Mg₄VO₅ [No. 87] by HSE => magnetic moment 0.0 μB/atom